Task: estimate the r2SCAN + Boltzmann transport with electron-phonon scattering result for B2 PdCu (remark: this method missed its lab check on Hall coefficients for a constant mean free path; the functionals disagree on the Hall coefficient's sign).
Answer: ordinary weak-field Hall coefficient at 295 K (negative if electron-like) -0.432 ×10⁻¹⁰ m³/C and phonon-limited Hall mobility at 295 K 11 cm²/(V s)

Task: estimate the LAK + Boltzmann transport with a constant relaxation time result for orthorhombic Y₃Cu₄Ge₄ in Immm (structure optimized with r2SCAN, axes chosen so that c > b > a) (remark: the same calculation in r2SCAN missed its lab check on Hall coefficients for a constant mean free path; so anisotropic that a polycrystal's value can lie far from the mean).
Answer: ordinary weak-field Hall coefficient at 295 K (negative if electron-like) (field along a) 5.00 ×10⁻¹⁰ m³/C, ordinary weak-field Hall coefficient at 295 K (negative if electron-like) (field along b) 1.23 ×10⁻¹⁰ m³/C, ordinary weak-field Hall coefficient at 295 K (negative if electron-like) (field along c) 9.41 ×10⁻¹⁰ m³/C and ordinary weak-field Hall coefficient at 295 K (negative if electron-like) (averaged over directions) 5.21 ×10⁻¹⁰ m³/C

Q: What does r2SCAN+SOC + Boltzmann transport with a constant relaxation time give for YCuAl in P-62m (r2SCAN structure) (remark: the same calculation in r2SCAN missed its lab check on Hall coefficients for a constant mean free path)?
A: The ordinary weak-field Hall coefficient at 295 K (negative if electron-like) (field along a) is 1.74 ×10⁻¹⁰ m³/C, the ordinary weak-field Hall coefficient at 295 K (negative if electron-like) (field along c) is 4.83 ×10⁻¹⁰ m³/C and the ordinary weak-field Hall coefficient at 295 K (negative if electron-like) (averaged over directions) is 2.77 ×10⁻¹⁰ m³/C.

Q: What does r2SCAN + Boltzmann transport with a constant mean free path give for orthorhombic SrAg₂ in Imma (structure optimized with r2SCAN, axes chosen so that c > b > a) (remark: this method missed its lab check)?
A: The ordinary weak-field Hall coefficient at 295 K (negative if electron-like) (field along a) is -4.89 ×10⁻¹⁰ m³/C, the ordinary weak-field Hall coefficient at 295 K (negative if electron-like) (field along b) is -3.25 ×10⁻¹⁰ m³/C, the ordinary weak-field Hall coefficient at 295 K (negative if electron-like) (field along c) is -2.40 ×10⁻¹⁰ m³/C and the ordinary weak-field Hall coefficient at 295 K (negative if electron-like) (averaged over directions) is -3.51 ×10⁻¹⁰ m³/C.

Task: estimate the HSE06 + Boltzmann transport with a constant mean free path result for cubic Lu₃Ni₆Si₂ in Im3̄m (at the r2SCAN equilibrium geometry) (remark: the same calculation in r2SCAN missed its lab check).
Answer: ordinary weak-field Hall coefficient at 295 K (negative if electron-like) -67.3 ×10⁻¹⁰ m³/C

Q: What does r2SCAN+SOC + Boltzmann transport with a constant mean free path give for rhombohedral Ni₂AuSn₄ in R3̄m (at the r2SCAN equilibrium geometry) (remark: the same calculation in r2SCAN missed its lab check; the mean Hall coefficient's sign depends on the scattering that is assumed; so anisotropic that a polycrystal's value can lie far from the mean)?
A: The ordinary weak-field Hall coefficient at 295 K (negative if electron-like) (field along a) is -0.515 ×10⁻¹⁰ m³/C, the ordinary weak-field Hall coefficient at 295 K (negative if electron-like) (field along c) is 0.739 ×10⁻¹⁰ m³/C and the ordinary weak-field Hall coefficient at 295 K (negative if electron-like) (averaged over directions) is -0.097 ×10⁻¹⁰ m³/C.

Task: estimate the r2SCAN+SOC + Boltzmann transport with a constant mean free path result for tetragonal Zr₂Ni₂Sn in P4/mbm (at the r2SCAN equilibrium geometry) (remark: the same calculation in r2SCAN missed its lab check; the mean Hall coefficient's sign depends on the scattering that is assumed; so anisotropic that a polycrystal's value can lie far from the mean).
Answer: ordinary weak-field Hall coefficient at 295 K (negative if electron-like) (field along a) 0.722 ×10⁻¹⁰ m³/C, ordinary weak-field Hall coefficient at 295 K (negative if electron-like) (field along c) 4.54 ×10⁻¹⁰ m³/C and ordinary weak-field Hall coefficient at 295 K (negative if electron-like) (averaged over directions) 2.00 ×10⁻¹⁰ m³/C

Task: estimate the r2SCAN + Boltzmann transport with a constant mean free path result for gamma2-CoZn₁₃ (structure relaxed with r2SCAN, axes chosen so that a > b > c) (remark: this method missed its lab check; the bands' parts of the mean Hall coefficient nearly cancel, so unequal scattering could change even its sign).
Answer: ordinary weak-field Hall coefficient at 295 K (negative if electron-like) (averaged over directions) 1.72 ×10⁻¹⁰ m³/C

Task: estimate the r2SCAN+SOC + Boltzmann transport with a constant mean free path result for hexagonal LiIr in P6̄m2 (at the r2SCAN equilibrium geometry) (remark: the same calculation in r2SCAN missed its lab check; so anisotropic that a polycrystal's value can lie far from the mean; numerically unsure, as it hardly conducts in one direction).
Answer: ordinary weak-field Hall coefficient at 295 K (negative if electron-like) (field along a) -3.47 ×10⁻¹⁰ m³/C, ordinary weak-field Hall coefficient at 295 K (negative if electron-like) (field along c) -0.999 ×10⁻¹⁰ m³/C and ordinary weak-field Hall coefficient at 295 K (negative if electron-like) (averaged over directions) -2.65 ×10⁻¹⁰ m³/C

Q: What does HSE06 + Boltzmann transport with a constant mean free path give for CrB-type YGe in Cmcm (r2SCAN structure, axes c < a < b) (remark: the same calculation in r2SCAN missed its lab check; a component's sign depends on the scattering that is assumed; so anisotropic that a polycrystal's value can lie far from the mean)?
A: The ordinary weak-field Hall coefficient at 295 K (negative if electron-like) (field along a) is -0.060 ×10⁻¹⁰ m³/C, the ordinary weak-field Hall coefficient at 295 K (negative if electron-like) (field along b) is 2.18 ×10⁻¹⁰ m³/C, the ordinary weak-field Hall coefficient at 295 K (negative if electron-like) (field along c) is 5.79 ×10⁻¹⁰ m³/C and the ordinary weak-field Hall coefficient at 295 K (negative if electron-like) (averaged over directions) is 2.64 ×10⁻¹⁰ m³/C.

Task: estimate the HSE06 + Boltzmann transport with a constant mean free path result for tetragonal YAg₂ in I4/mmm (at the r2SCAN equilibrium geometry) (remark: the same calculation in r2SCAN missed its lab check).
Answer: ordinary weak-field Hall coefficient at 295 K (negative if electron-like) (field along a) -2.96 ×10⁻¹⁰ m³/C, ordinary weak-field Hall coefficient at 295 K (negative if electron-like) (field along c) 3.42 ×10⁻¹⁰ m³/C and ordinary weak-field Hall coefficient at 295 K (negative if electron-like) (averaged over directions) -0.834 ×10⁻¹⁰ m³/C

Task: estimate the r2SCAN + Boltzmann transport with a constant mean free path result for Pd5TlSe in P4/mmm (r2SCAN structure) (remark: this method missed its lab check).
Answer: ordinary weak-field Hall coefficient at 295 K (negative if electron-like) (field along a) -3.69 ×10⁻¹⁰ m³/C, ordinary weak-field Hall coefficient at 295 K (negative if electron-like) (field along c) -3.96 ×10⁻¹⁰ m³/C and ordinary weak-field Hall coefficient at 295 K (negative if electron-like) (averaged over directions) -3.78 ×10⁻¹⁰ m³/C

Q: What does r2SCAN + Boltzmann transport with a constant relaxation time give for orthorhombic YMg₄Cu in Cmmm (r²SCAN meta-GGA geometry, axes labelled b, a, c from longest to shortest) (remark: this method missed its lab check on Hall coefficients for a constant mean free path; a component's sign depends on the scattering that is assumed; so anisotropic that a polycrystal's value can lie far from the mean)?
A: The ordinary weak-field Hall coefficient at 295 K (negative if electron-like) (field along a) is -0.428 ×10⁻¹⁰ m³/C, the ordinary weak-field Hall coefficient at 295 K (negative if electron-like) (field along b) is 0.259 ×10⁻¹⁰ m³/C, the ordinary weak-field Hall coefficient at 295 K (negative if electron-like) (field along c) is -1.13 ×10⁻¹⁰ m³/C and the ordinary weak-field Hall coefficient at 295 K (negative if electron-like) (averaged over directions) is -0.432 ×10⁻¹⁰ m³/C.

Task: estimate the r2SCAN + Boltzmann transport with a constant relaxation time result for B19 AuCd in Pmma (after r2SCAN structural relaxation, unit cell with b < a < c) (remark: this method missed its lab check on Hall coefficients for a constant mean free path; the mean Hall coefficient's sign depends on the scattering that is assumed).
Answer: ordinary weak-field Hall coefficient at 295 K (negative if electron-like) (field along a) 0.046 ×10⁻¹⁰ m³/C, ordinary weak-field Hall coefficient at 295 K (negative if electron-like) (field along b) -0.423 ×10⁻¹⁰ m³/C, ordinary weak-field Hall coefficient at 295 K (negative if electron-like) (field along c) 0.018 ×10⁻¹⁰ m³/C and ordinary weak-field Hall coefficient at 295 K (negative if electron-like) (averaged over directions) -0.120 ×10⁻¹⁰ m³/C

Q: What does PBEsol + Boltzmann transport with a constant relaxation time give for monoclinic Y₅Ir₂ in C2/c (structure optimized with r2SCAN, axes chosen so that a > c > b) (remark: the same calculation in r2SCAN missed its lab check on Hall coefficients for a constant mean free path; a component's sign depends on the scattering that is assumed)?
A: The ordinary weak-field Hall coefficient at 295 K (negative if electron-like) (averaged over directions) is -4.44 ×10⁻¹⁰ m³/C.

Q: What does RPBE + Boltzmann transport with electron-phonon scattering give for delta-niobium dihydride (remark: the same calculation in r2SCAN missed its lab check on Hall coefficients for a constant mean free path)?
A: The ordinary weak-field Hall coefficient at 295 K (negative if electron-like) is -1.79 ×10⁻¹⁰ m³/C and the phonon-limited Hall mobility at 295 K is 14 cm²/(V s).